DFT results

Mn$_{2}$Rh$_{5}$AlB$_{2}$ (P4/mbm)
functional: r2SCAN meta-GGA
occupation n_2p per B atom: 2.4
barycentre of the filled part of the B 2p band referenced to the Fermi energy: -4.81 eV

C$_{13}$H$_{10}$N$_{4}$O (P$\bar{1}$)
functional: HSE06 hybrid DFT
calculated E$_{g}$: 4.03 eV

LaFe2GeP (I4mm)
functional: r2SCAN meta-GGA
V$_{zz}$(La): -5.04 ×10²¹ V/m²
η$_{Q}$(La): 0.15
modulus of the lanthanum nuclear quadrupole coupling e²Qq/h: 25.1 MHz
highest La NQR frequency: 5.37 MHz
V$_{zz}$(Fe): -0.94 ×10²¹ V/m²
η$_{Q}$(Fe): 0.08

LiNb$_{7}$O$_{12}$ (P2$_{1}$/c)
functional: HSE06 hybrid DFT
calculated minimum direct band gap: 0.71 eV

TiCl4 (P21/c)
functional: r2SCAN+rVV10
m$_{e}$*: 17.00 m₀

Y2ScHfAs4 (P2/m)
functional: r2SCAN meta-GGA
modulus of the hafnium nuclear quadrupole coupling e²Qq/h: 205 MHz
highest Hf NQR frequency: 42.7 MHz

Cu2Sb-type MnAlGe (P4/nmm)
functional: r2SCAN meta-GGA
optical dielectric constant (real part, 633 nm): 4.8
dielectric loss factor ε″ at 633 nm wavelength: 17

Dy$_{2}$CoSi$_{2}$ (C2/m)
functional: r2SCAN meta-GGA
44 component of the elastic stiffness tensor in Voigt notation: 78.4 GPa
55 component of the elastic stiffness tensor in Voigt notation: 62.0 GPa
66 component of the elastic stiffness tensor in Voigt notation: 82.3 GPa
15 component of the elastic stiffness tensor in Voigt notation: -11.7 GPa
25 component of the elastic stiffness tensor in Voigt notation: 2.7 GPa
35 component of the elastic stiffness tensor in Voigt notation: 0.0 GPa